First-principles data

With SCAN+rVV10, we obtain for ordered Mo0.5W0.5S3 in C2/m, No. 12 (remark: doubtful: the cell and its end members may not have kept one structure) an energy of mixing from MoS3 and WS3 in the Imma structure of -1.422 meV/atom.